First-principles data

| Compound | Space group | Functional | Result |
|---|---|---|---|
| Li2Cu3(SeO3)2(SeO4)2 | C2/c | r²SCAN+U | net spin moment 0.00 μB per atom |
| Al2 Cu1 Y2 | C2/m, monoclinic | r²SCAN | unscreened Drude plasma energy 2.75 eV; lowest unscreened intraband plasma energy over electric-field directions 2.21 eV; lowest bulk plasmon energy 13.29 eV; plasmonic quality factor −ε$_1$/ε$_2$ at 633 nm 0.35; percentage of solar radiation absorbed by an opaque slab 43 %; visible light transmission (VLT) through a 10 nm film 37 % |
| F8 Hg1 K3 Na3 | R$\bar{3}$m, rhombohedral | r²SCAN | E$_{form}$ -2.65 eV atom⁻¹ |
| Y2ZrInN | P4/mmm | r²SCAN | optical reflectivity R at 450 nm 53 %; optical reflectivity R at 550 nm 52 %; optical reflectivity R at 633 nm 51 %; optical reflectivity R at 650 nm 51 % |